Calculated properties

Task: estimate the r²SCAN result for K2CdTiO4 (I-4).
Answer: length of lattice vector a 5.907 Å, lattice constant c 7.943 Å, ρ 3.625 g/cm³, ⟨dNN⟩ 2.094 Å, min. O–1NN distance 1.825 Å and longest O bond length in the first coordination shell 1.825 Å